{"formula": "GeSi2O6", "sg": "C222", "xc": "DFT-PBEsol", "remark": "doubtful", "hole mass (harmonic mean over directions) [m_e]": 3.106}